| crystal | space group | case | method | remark | result |
|---|---|---|---|---|---|
| Pb2ZrO6 | P-3m1, No. 164 | - | PBEsol | doubtful: the gap is so narrow that the bands may be inverted | harmonic mean of the directional hole effective masses 2.056 m_e |
| Pd2AlSn | P21/c | - | r²SCAN | - | E_form -0.6 eV per atom |
| Cu2Al3 | P-3m1, No. 164 | biaxially strained by -1.6% in the (10-10) plane | PBEsol | - | volume 14 Å^3/atom |
| CdZrN2 | I41/amd, No. 141 | - | PET-OMat-S (machine-learned potential) | without LO-TO splitting | highest phonon wavenumber at q = 0 (without LO–TO splitting) 497 1/cm |
| TiFe3Tl2 | P4/mmm, No. 123 | - | PBEsol | - | E_form 0.3 eV per atom |
| AsCl3 | R-3 | at 8 GPa | LDA | doubtful: this method may have relaxed the cell to another structure than the given one | softest optical mode frequency at q = 0 (negative if unstable) 80.94 1/cm |
| TiNiCo2 | P4/mmm, No. 123 | - | PBEsol+DMFT | - | computed band-gap energy 0.0 eV |
| ZrTiNi4Te6 | Pm | - | r²SCAN+rVV10 | - | density of states within about 0.4 eV of the Fermi energy 0.770 states/eV per atom |
| ScMnSn | Pnma, No. 62 | - | MVS | - | density of states within about 0.4 eV of the Fermi energy 0.661 states/eV per atom; largest local magnetic moment (spin contribution) 3.801 Bohr magnetons |
| Co2Au10InSn3 | Cm | spins ferromagnetic | PBEsol | - | volume 18 Å^3/atom |
| SiSn | P-3m1 | +2% uniaxial strain along [11-20] | r²SCAN | - | volume 27 Å^3/atom |
| BeSn2ZnTe4 | C2/m | -3% biaxial strain in the (001) plane | PBEsol | - | volume 25 Å^3/atom |